La7LuSi8O28 (space group P1); r²SCAN; static dielectric constant 11.9
Na2YTlBr6 (space group R3), Pb substituting for Tl, 1 in 4; PBE0; computed widest gap near the Fermi level 2.868 eV; computed gap between filled and empty levels 2.520 eV; net spin moment of the cell 1 μB; largest spin moment on one atom 0.340 μB
RuSeTe (space group P21/c), (100)-oriented surface, 12.3 Å film; r²SCAN; surface energy 0.82 J/m²
Au8Al (space group C2/m), (100) surface, 4.4 Å film; EAM (force field); surface energy 1.17 J/m²
NbWSi3C5 (space group P3m1), neutral vacancy on the silicon sublattice (site 3 of 3), 40-atom cell, from the pure elements; HSE06 (remark: doubtful: it includes the strain energy of another functional's geometry); formation energy 6.39 eV
In2Ga5As2Sb5 (space group Imm2), selenium dopant on an arsenic site, 1 in 4; PBEsol (remark: doubtful); substitution energy -0.09 eV
CoCN2 (space group P63/mmc); HSE06; density of states within about 0.4 eV of the Fermi level 0.252 states/eV per atom
NiS2, thin film exposing the (100) face, about 9 Å thick, with Te for the outermost S; SOGGA; density of states within about 0.2 eV of the Fermi level 0.666 states/eV per atom
Cs3As (space group P63cm), neutral vacancy on the arsenic sublattice, 24-atom cell, Cs-rich; PET-OMat-S (machine-learned potential); formation energy 0.80 eV
Ca4YSe5 (space group I4/m); PBEsol; density of states within about 0.2 eV of the Fermi level 0.232 states/eV per atom; shear modulus (Hill average) 38.18 GPa; Young's modulus (Hill average) 94.09 GPa; elastic constant C11 126.9 GPa; elastic constant C12 29.77 GPa; elastic constant C13 17.84 GPa
Mg2CdZnTe4 (space group Cm); HSE06; mean electron effective mass 0.16 electron masses
MgGaAlSe2S2 (space group C2); HSE06; volume 23.7 Å³ per atom